Relaxed structures from a DFT study of Zr(cyclo[C(CH2)CHCHCHCH]) adsorbed on Al-terminated D023-ZrAl3(110)

They can include metastable forms and reference structures, such as a clean host or a free molecule. Learned potentials proposed many of the starting structures, and made any amorphous part.

A slab (Al66C6H6Zr19), relaxed in rev-vdW-DF2 with the first 48 atoms held:
97
Lattice="12.1265 0 0 -0.2084 12.1247 0 0 0 25" pbc="T T F"
Al 6.063 0 6
Al 0.993 1.01 6
Al 8.05 2.021 6
Al 2.979 3.031 6
Al 10.036 4.042 6
Al 4.966 5.052 6
Al -0.104 6.062 6
Al 6.952 7.073 6
Al 1.882 8.083 6
Al 8.938 9.094 6
Al 3.869 10.104 6
Al 10.925 11.114 6
Al 3.529 0.505 7.417
Zr 10.662 1.439 7.417
Zr 5.437 2.602 7.417
Al 0.444 3.537 7.417
Al 7.502 4.546 7.417
Zr 2.508 5.481 7.417
Zr 9.41 6.644 7.417
Al 4.416 7.579 7.417
Al 11.474 8.588 7.417
Zr 6.481 9.523 7.417
Zr 1.256 10.685 7.417
Al 8.389 11.62 7.417
Al 6.063 0 8.834
Al 0.993 1.01 8.834
Al 8.05 2.021 8.834
Al 2.979 3.031 8.834
Al 10.036 4.042 8.834
Al 4.966 5.052 8.834
Al -0.104 6.062 8.834
Al 6.952 7.073 8.834
Al 1.882 8.083 8.834
Al 8.938 9.094 8.834
Al 3.869 10.104 8.834
Al 10.925 11.114 8.834
Zr 3.451 0.581 10.25
Al 10.584 1.516 10.25
Al 5.515 2.525 10.25
Zr 0.522 3.46 10.25
Zr 7.423 4.623 10.25
Al 2.43 5.558 10.25
Al 9.488 6.567 10.25
Zr 4.495 7.502 10.25
Zr 11.396 8.665 10.25
Al 6.403 9.599 10.25
Al 1.334 10.608 10.25
Zr 8.467 11.543 10.25
Al 6.067 0.003 11.579
Al 8.051 2.009 11.647
Al 10.046 4.04 11.616
Al 12.018 6.062 11.584
Al 1.884 8.079 11.591
Al 3.871 10.102 11.59
Al 1.008 1.024 11.724
Al 2.976 3.018 11.719
Al 4.968 5.061 11.703
Al 6.949 7.072 11.716
Al 8.954 9.101 11.72
Al 10.91 11.1 11.725
Zr 10.662 1.439 13.044
Al 7.487 4.567 13.031
Zr 5.457 2.61 13.082
Zr 2.519 5.476 13.072
Zr 9.421 6.626 13.072
Zr 6.481 9.519 13.059
Zr 1.267 10.67 13.052
Al 3.469 0.566 13.419
Al 0.486 3.481 13.4
Al 4.498 7.498 13.422
Al 11.405 8.65 13.43
Al 8.432 11.592 13.405
Al -0.088 6.063 14.231
Al 1.883 8.081 14.244
Al 3.866 10.095 14.242
Al 5.845 12.108 14.225
Al 10.03 4.041 14.293
Al 8.05 2.039 14.368
Al 0.999 1.015 14.532
Al 2.932 3.013 14.526
Al 8.936 9.136 14.547
Al 10.906 11.109 14.537
Al 6.989 7.09 14.602
Al 4.893 5.036 14.692
Zr 7.431 4.568 15.799
C 5.195 4.809 17.071
H 4.589 5.723 17.133
H 4.596 3.901 17.198
H 7.031 7.019 17.695
C 6.437 4.843 17.825
C 7.335 5.979 17.769
C 8.664 5.493 17.887
H 9.567 6.099 17.871
C 7.265 3.671 18.018
C 8.62 4.085 18.045
H 6.9 2.649 18.09
H 9.483 3.435 18.172

A slab (Al66C6H6Zr19), relaxed in rev-vdW-DF2 with the first 48 atoms held:
97
Lattice="12.1265 0 0 -0.2084 12.1247 0 0 0 25" pbc="T T F"
Al 6.063 0 6
Al 0.993 1.01 6
Al 8.05 2.021 6
Al 2.979 3.031 6
Al 10.036 4.042 6
Al 4.966 5.052 6
Al -0.104 6.062 6
Al 6.952 7.073 6
Al 1.882 8.083 6
Al 8.938 9.094 6
Al 3.869 10.104 6
Al 10.925 11.114 6
Al 3.529 0.505 7.417
Zr 10.662 1.439 7.417
Zr 5.437 2.602 7.417
Al 0.444 3.537 7.417
Al 7.502 4.546 7.417
Zr 2.508 5.481 7.417
Zr 9.41 6.644 7.417
Al 4.416 7.579 7.417
Al 11.474 8.588 7.417
Zr 6.481 9.523 7.417
Zr 1.256 10.685 7.417
Al 8.389 11.62 7.417
Al 6.063 0 8.834
Al 0.993 1.01 8.834
Al 8.05 2.021 8.834
Al 2.979 3.031 8.834
Al 10.036 4.042 8.834
Al 4.966 5.052 8.834
Al -0.104 6.062 8.834
Al 6.952 7.073 8.834
Al 1.882 8.083 8.834
Al 8.938 9.094 8.834
Al 3.869 10.104 8.834
Al 10.925 11.114 8.834
Zr 3.451 0.581 10.25
Al 10.584 1.516 10.25
Al 5.515 2.525 10.25
Zr 0.522 3.46 10.25
Zr 7.423 4.623 10.25
Al 2.43 5.558 10.25
Al 9.488 6.567 10.25
Zr 4.495 7.502 10.25
Zr 11.396 8.665 10.25
Al 6.403 9.599 10.25
Al 1.334 10.608 10.25
Zr 8.467 11.543 10.25
Al 6.064 0.003 11.579
Al 8.044 2.025 11.589
Al 10.031 4.041 11.586
Al -0.098 6.06 11.567
Al 1.876 8.087 11.632
Al 3.869 10.124 11.625
Al 1.008 1.022 11.723
Al 2.969 3.031 11.72
Al 4.979 5.066 11.732
Al 6.943 7.065 11.714
Al 8.942 9.109 11.722
Al 10.911 11.097 11.726
Al 4.399 7.59 13.028
Zr 1.258 10.681 13.044
Zr 10.649 1.447 13.052
Zr 5.435 2.615 13.066
Zr 2.507 5.495 13.083
Zr 9.398 6.641 13.056
Zr 6.464 9.526 13.075
Al 3.484 0.542 13.395
Al 0.519 3.46 13.434
Al 7.419 4.621 13.399
Al 11.431 8.636 13.426
Al 8.453 11.551 13.431
Al 6.076 0.023 14.225
Al 8.047 2.029 14.242
Al 10.027 4.037 14.236
Al 11.997 6.034 14.194
Al 3.874 10.121 14.319
Al 1.84 8.072 14.413
Al 1.008 1.003 14.539
Al 10.919 11.102 14.544
Al 2.991 2.987 14.553
Al 6.948 7.077 14.596
Al 8.968 9.087 14.557
Al 4.94 5.075 14.67
Zr 4.325 7.683 15.796
C 1.923 7.921 16.804
H 1.295 8.822 16.765
H 1.336 7.003 16.919
H 3.65 10.196 17.496
C 3.081 8.018 17.677
C 3.959 9.168 17.674
C 3.897 6.875 18.023
C 5.272 8.719 17.97
H 6.161 9.343 18.03
H 3.541 5.851 18.108
C 5.232 7.319 18.19
H 6.084 6.696 18.451

A slab (Al66C6H6Zr19), relaxed in rev-vdW-DF2 with the first 48 atoms held:
97
Lattice="12.1265 0 0 -0.2084 12.1247 0 0 0 25" pbc="T T F"
Al 6.063 0 6
Al 0.993 1.01 6
Al 8.05 2.021 6
Al 2.979 3.031 6
Al 10.036 4.042 6
Al 4.966 5.052 6
Al -0.104 6.062 6
Al 6.952 7.073 6
Al 1.882 8.083 6
Al 8.938 9.094 6
Al 3.869 10.104 6
Al 10.925 11.114 6
Al 3.529 0.505 7.417
Zr 10.662 1.439 7.417
Zr 5.437 2.602 7.417
Al 0.444 3.537 7.417
Al 7.502 4.546 7.417
Zr 2.508 5.481 7.417
Zr 9.41 6.644 7.417
Al 4.416 7.579 7.417
Al 11.474 8.588 7.417
Zr 6.481 9.523 7.417
Zr 1.256 10.685 7.417
Al 8.389 11.62 7.417
Al 6.063 0 8.834
Al 0.993 1.01 8.834
Al 8.05 2.021 8.834
Al 2.979 3.031 8.834
Al 10.036 4.042 8.834
Al 4.966 5.052 8.834
Al -0.104 6.062 8.834
Al 6.952 7.073 8.834
Al 1.882 8.083 8.834
Al 8.938 9.094 8.834
Al 3.869 10.104 8.834
Al 10.925 11.114 8.834
Zr 3.451 0.581 10.25
Al 10.584 1.516 10.25
Al 5.515 2.525 10.25
Zr 0.522 3.46 10.25
Zr 7.423 4.623 10.25
Al 2.43 5.558 10.25
Al 9.488 6.567 10.25
Zr 4.495 7.502 10.25
Zr 11.396 8.665 10.25
Al 6.403 9.599 10.25
Al 1.334 10.608 10.25
Zr 8.467 11.543 10.25
Al 8.04 2.03 11.586
Al 10.032 4.047 11.587
Al -0.1 6.064 11.578
Al 1.863 8.081 11.649
Al 3.862 10.11 11.55
Al 1.008 1.034 11.723
Al 2.975 3.03 11.728
Al 4.977 5.054 11.723
Al 6.954 7.056 11.707
Al 8.946 9.104 11.71
Al 10.904 11.104 11.716
Al 5.846 12.114 11.698
Al 4.428 7.542 13.024
Zr 6.45 9.489 13.049
Zr 1.247 10.697 13.022
Zr 10.648 1.454 13.051
Zr 5.446 2.619 13.079
Zr 2.512 5.499 13.092
Zr 9.41 6.649 13.059
Al 3.528 0.537 13.416
Al 0.521 3.473 13.438
Al 7.427 4.626 13.393
Al 11.445 8.638 13.391
Al 8.398 11.563 13.398
Al 8.036 2.019 14.237
Al 10.03 4.038 14.24
Al 12.007 6.057 14.227
Al 3.812 10.097 14.177
Al 1.891 8.091 14.367
Al 1.01 1.014 14.534
Al 8.976 9.104 14.523
Al 10.903 11.102 14.519
Al 3.005 2.988 14.563
Al 5.866 12.051 14.573
Al 4.976 5.114 14.676
Al 6.977 7.104 14.65
Zr 4.491 7.889 15.779
C 5.869 11.465 16.559
H 6.94 11.488 16.823
C 5.268 10.181 17.021
H 3.071 10.634 17.012
H 5.589 0.173 17.096
C 3.874 9.931 17.233
H 7.039 8.915 17.539
C 5.957 9.028 17.515
C 3.719 8.706 17.946
C 5.016 8.149 18.137
H 2.776 8.297 18.307
H 5.257 7.235 18.677
